DFT results

- cubic C (Fd-3m), O_C-Mg_C, Cs geometry, charge q = -2: HSE06 at r2SCAN's lattice mean distance from O to 2 C neighbours (for the defect's O) 1.368 Å